First-principles data

PBE predicts that AuAg₆Co₅ (P3m1) (with the lattice vectors of Co₅Ag₆Cu) has a net spin moment of 0.7 Bohr magnetons per atom.